First-principles data

a-SiO₂ with a surface OH coverage of 4.1 per nm², reaction O-H* + Ru(acac)2(CO)2 → O-Ru(acac)(CO)2* + Hacac (Ru(acac)2(CO)2 = bis(acetylacetonato)dicarbonylruthenium) at a full inhibitor layer of acetic acid (bound by AcOH + OH* → C2H3O2* + H2O; 3.4 per nm²), in-plane cell area 1.45 nm²
functional: r²SCAN+rVV10
remark: not checked against measurements; crowded by its periodic images; from a constrained structure, not a true saddle; one patch of a glass that a learned potential made; other bonds change too; the slab has a lower form
activation barrier relative to the adsorbed state: 2.28 eV

Si(110) surface with its remaining dangling bonds terminated by H, reaction AsCl3(g) → AsCl2* + Cl* (dissociative adsorption) at two bonded surface atoms (bare Si and bare Si), in-plane supercell area 1.25 nm²
functional: r²SCAN+rVV10
remark: this method missed its lab check on barriers; no saddle was found; the barrier from the intact adsorbed state is unknown
activation energy from the start of the reaction path: 0.00 eV